At the r²SCAN on r²SCAN+rVV10 geometries level, a freestanding ($\bar{1}$11)-oriented monoclinic ZrO$_{2}$ (P21/c) thin film with a thickness of 6 cation layers (with 2 H2O taken up on each face, doped with 1 La for Zr and 1 interstitial H per 44 Å² cell, dopants in the outermost cation layer) (remark: not checked against measurements; sensitive to the arrangement of H) shows a change in the vacuum level difference across the slab relative to the undoped slab (surface closer to the dopants minus surface farther away) of -0.68 eV.
According to r²SCAN on r²SCAN+rVV10 geometries, a freestanding (001)-oriented monoclinic Hf$_{0.5}$Zr$_{0.5}$O$_{2}$ (P21/c) thin film with a thickness of 6 cation layers (layer-ordered Hf/Zr, (2×1) surface cell, no adsorbates, 1 Zn on Hf sites with 1 O vacancy per 53 Å² cell, dopants in the middle layers) (remark: not checked against measurements; its sign can depend on which middle layer the dopants took) has a ΔE$_{vac}$(doped) − ΔE$_{vac}$(undoped), both taken as the originally higher-E$_{vac}$ face minus the originally lower one of 0.26 eV.